Within r2SCAN ΔSCF on r2SCAN+rVV10 geometries, an O atom (bonded to H and C, and to 2 Hf of the surface; donating an H bond to O) of intact adsorbed MeOH on pristine (001) facet of m-HfO2 (coverage 0.95 × 10¹⁴ cm⁻²) (remark: not checked against measurements; the surface is metastable, as it has a lower form; at best metastable, as a reacted form is lower) is found to have an O 1s core-electron binding energy shift (ΔCEBE) relative to O bonded to H and C in an isolated methanol molecule of 0.29 eV, an initial-state part of the O 1s shift (relative to O bonded to H and C in gaseous MeOH) of 2.68 eV and a final-state (screening) part of the O 1s shift (relative to O bonded to H and C in gaseous MeOH) of -2.39 eV.